Computed values

With r2SCAN, we obtain for Sc₂SnP [Cmcm, orthorhombic] a field gradient Vzz (Sn) of -15.2 ×10²¹ V/m², a field gradient's asymmetry (Sn) of 0.98, a field gradient Vzz (P) of -3.77 ×10²¹ V/m² and a field gradient's asymmetry (P) of 0.01.
With r2SCAN, we obtain for Sr2AgSn [P4/mmm] an interband ε2 (3 eV) of 6.9 and an interband ε2 (5 eV) of 3.7.
Calculations on CaWN₃ [C2/m, monoclinic] with r2SCAN yield an elastic constant (C44) of 55.1 GPa, an elastic constant (C55) of 51.0 GPa, an elastic constant (C66) of 24.0 GPa, an elastic constant (C15) of 6.1 GPa, an elastic constant (C25) of -2.6 GPa and an elastic constant (C35) of 12.6 GPa.
Calculations on C₂₆H₄₀O₂ [P1̄, triclinic] with r2SCAN+rVV10 yield an electron density of states mass of 6.6 m_e, an effective density of conduction states at 300 K of 4.3e+20 per cm³, a distance to the next conduction band of 0.35 eV, a hole mass of 5.2 m_e, a hole density of states mass of 4.8 m_e and an effective density of valence states at 300 K of 2.7e+20 per cm³.
Calculations on C₈H₈Cl₂CuNO₂ [P1̄, triclinic] with r2SCAN+rVV10 yield a quadrupole coupling size (Cu) of 37.2 MHz and a highest NQR line (Cu) of 19.9 MHz.
Calculations on CaSc₂Zn₃ [P4/mmm, tetragonal] with r2SCAN yield a mean Bader charge (Ca) of 1.28 e, a mean Bader charge (Sc) of 1.44 e and a mean Bader charge (Zn) of -1.39 e.
With r2SCAN, we obtain for Sr2La2MgRu3O12 [P21/c] a states at the Fermi level per eV per atom of its element (Sr 4d) of 0.014, a states at the Fermi level per eV per atom of its element (La 5d) of 0.016, a states at the Fermi level per eV per atom of its element (La 4f) of 0.007, a states at the Fermi level per eV per atom of its element (Ru 4d) of 0.60 and a states at the Fermi level per eV per atom of its element (O 2p) of 0.067.
Calculations on V4RuIr5 [P4/mmm] with r2SCAN yield a net moment of 0.0 μB/atom.
Calculations on GdAu₃Al₇ [R3̄c, rhombohedral] with r2SCAN yield a states at Fermi level with spin-orbit coupling of 0.18 per eV per atom.
With r2SCAN, we obtain for YMgAu₂Ga₂ [P3̄m1, trigonal] an energy of formation of -0.7 eV/atom.
Calculations on Cs₂PaTe₃O₁₂ [R3̄m, rhombohedral] with r2SCAN yield a mean Bader basin volume (Cs) of 37.5 Å³, a mean Bader basin volume (Pa) of 15.8 Å³, a mean Bader basin volume (Te) of 9.1 Å³ and a mean Bader basin volume (O) of 15.2 Å³.
With r2SCAN, we obtain for ZrPdAg [I4mm] a nearest neighbours (Zr–Pd) of 2.82 Å and a nearest neighbours (Zr–Ag) of 2.84 Å.
With r2SCAN, we obtain for AgSn₅ [Cmmm, orthorhombic] an interband ε2 (0.5 eV) of 132, an interband ε2 (0.75 eV) of 74, an interband ε2 (1 eV) of 58, an interband ε2 (1.25 eV) of 51, an interband ε2 (1.5 eV) of 48 and an interband ε2 (2 eV) of 26.
Calculations on C₁₁H₁₁N₃O₇ [P1̄, triclinic] with r2SCAN+rVV10 yield a volume of 9 Å³/atom.
Calculations on HfTiNbAu [P4mm, tetragonal] with r2SCAN yield a states at the Fermi level of 0.96 per eV per atom.
With r2SCAN+U, we obtain for Rb₂InPuCl₆ [P2₁/c, monoclinic] a mean Bader basin volume (Rb) of 29.6 Å³, a mean Bader basin volume (In) of 31.4 Å³, a mean Bader basin volume (Pu) of 20.5 Å³ and a mean Bader basin volume (Cl) of 37.0 Å³.
Calculations on Na₅Fe₃F₁₄ [P2₁/c, monoclinic] with r2SCAN+U yield a bulk modulus of 43 GPa.
Calculations on Ni₂PdF₆ [P3̄1m, trigonal] with r2SCAN+U yield a mean Bader basin volume (Ni) of 8.7 Å³, a mean Bader basin volume (Pd) of 14.9 Å³ and a mean Bader basin volume (F) of 12.6 Å³.
Calculations on MgFeO₃ [R3̄, rhombohedral] with r2SCAN+U yield a bulk modulus of 166 GPa.
With r2SCAN+SOC, we obtain for ZrTiS₄ [P3̄m1, trigonal] a r2SCAN gap with the coupling of 0.54 eV.
With HSE06, we obtain for (NH4)2CrO4 [C2/m] a theoretical band gap of 4.4 eV.
With r2SCAN, we obtain for MoNi₂Pd [Pmmm, orthorhombic] an energy of formation of 0.0 eV/atom.
Calculations on C₅H₃N₃O₅ [Pna2₁, orthorhombic] with HSE06 yield a theoretical least direct gap of 3.52 eV and a theoretical band gap with spin-orbit coupling of 3.24 eV.
Calculations on PtCuZn₆ [R3̄m, rhombohedral] with r2SCAN yield an energy of formation of -0.2 eV/atom.
Calculations on Ca₂MnAs₂ [Cmc2₁, orthorhombic] with r2SCAN yield a gap slope with pressure of -33.8 meV/GPa, a theoretical gap slope with log volume of 1.69 eV, a theoretical least direct gap slope with log volume of 1.70 eV, a log moment slope with log volume of 0.19 and a hydrostatic bulk modulus of 50.1 GPa.
Calculations on KNb₁₃O₃₃ [C2/m, monoclinic] with r2SCAN shifted to the HSE06 gap yield a refractive index at 589 nm (at 9° from a) of 2.18, a refractive index at 589 nm (along b) of 2.23 and a refractive index at 589 nm (nearly perpendicular to the ab plane) of 2.27.
Calculations on C₂₂H₁₈O₈Zn [C2, monoclinic] with r2SCAN+rVV10 yield an energy of formation of -0.4 eV/atom.
Calculations on Ba₆Bi₂NSe [P2₁/c, monoclinic] with r2SCAN+rVV10 yield an energy of formation of -1.2 eV/atom.
Calculations on BiInO₂ [P6₃/mmc, hexagonal] with r2SCAN yield a states at the Fermi level per eV per atom of its element (Bi 6s) of 0.029, a states at the Fermi level per eV per atom of its element (Bi 6p) of 0.38, a states at the Fermi level per eV per atom of its element (In 5s) of 0.024, a states at the Fermi level per eV per atom of its element (In 5p) of 0.010 and a states at the Fermi level per eV per atom of its element (O 2p) of 0.027.
Calculations on Sr4GeSe5 [I4] with r2SCAN+rVV10 yield a mean electron mass of 0.44 m_e.
Calculations on RaGdFe₂O₅ [P4/mmm, tetragonal] with r2SCAN+U yield a distance to the next valence band of its spin of 1.46 eV.
Calculations on Y₃Ag₂Al₃ [Cmcm, orthorhombic] with r2SCAN yield a theoretical band gap of 0.0 eV.